- RbK3Ge2As4 (Cm): r²SCAN average volume per atom 31.7 Å3/atom
- MgTl2SeSTe2 (P1): LDA average volume per atom 30.4 Å3/atom